Computed values

trigonal S4 Se4 W3 Zr1 (P3m1) by PBE+D3(BJ) → ΔH<sub>f</sub> -0.8 eV per atom
rhombohedral C7 Pb1 Si6 (R3m) by MACE-MPA-0 (machine-learned potential) → cell volume per atom 12 Å³ per atom
Sc2TaNbSe6 (R3), +3% biaxial strain in the (0001) plane, other dimensions held by DFT-PBE → average nearest-neighbor distance ⟨d<sub>NN</sub>⟩ 2.675 Å, smallest first-neighbour distance of tantalum 2.649 Å, longest Ta bond length in the first coordination shell 2.680 Å
tetragonal ordered Ba<sub>0.5</sub>Sr<sub>0.5</sub>TiO<sub>3</sub> (P4mm), -1.5% biaxial strain in the (001) plane by rigid-ion Morse (force field) (remark: doubtful) → strain-induced change in total energy 4.169 meV atom⁻¹, mean in-plane stress σ<sub>∥</sub> (positive = tensile) -3.705 GPa
TiNb2S4Se2 (P-3m1) by PBE+D3(BJ) → ΔH<sub>f</sub> -1.1 eV per atom
ScGaAl2P4 (P4/mmm), +3% biaxial strain in the (001) plane by optB88-vdW → DOS within ~0.2 eV of E<sub>F</sub> 0.291 states/eV per atom
hexagonal Mo1 Pt2 Se8 Ta1 (P-6m2), +0.8% uniaxial strain along [1-100] by rev-vdW-DF2 → cell volume per atom 21 Å³ per atom
Ti2Nb3CN4 (Immm) by PET-OMAD-S (machine-learned potential) (remark: without LO-TO splitting) → highest optical phonon frequency at Γ 669 cm-1
AlTaO4 (P-4m2), on the lattice of ScTaO4 by DFT-r2SCAN → calculated minimum direct band gap 2.951 eV
tetragonal Al2 Co1 Cu1 (P4/mmm) by DFT-PBEsol → lattice parameter a 2.841 Å, lattice constant c 5.975 Å, ρ 6.076 g cm⁻³, average nearest-neighbor distance ⟨d<sub>NN</sub>⟩ 2.477 Å, smallest first-neighbour distance of cobalt 2.450 Å, longest Co bond length in the first coordination shell 2.450 Å
germanium monoselenide, nanosheet, -1.5% biaxial strain in its plane by DFT-PBE → calculated band gap 0.7 eV
rhombohedral ordered WSe<sub>0.25</sub>S<sub>1.75</sub> (R3m), +1% biaxial strain in the (0001) plane by PBE+D3(BJ) → lowest q = 0 optical phonon frequency ν<sub>opt</sub> (minus sign if imaginary) 123.2 cm-1, mean high-frequency relative permittivity 12.14
trigonal Al3 N1 P2 (P3m1), +3% biaxial strain in the (0001) plane, other dimensions held by DFT-PBE → lowest q = 0 optical phonon frequency ν<sub>opt</sub> (minus sign if imaginary) 99.57 cm-1
elpasolite caesium silver indium chloride by DFT-r2SCAN (remark: doubtful) → hole effective mass (harmonic mean over directions) 0.717 m₀
CaF2-type cobalt disilicide, +2.4% biaxial strain in the (001) plane by CHGNet 0.3.0 (machine-learned potential) → strain-induced change in total energy 5.971 meV atom⁻¹, mean in-plane stress σ<sub>∥</sub> (positive = tensile) 3.693 GPa
cubic B1 In3 P4 (P-43m) by DFT-PBE (remark: without LO-TO splitting) → highest optical phonon frequency at Γ 515 cm-1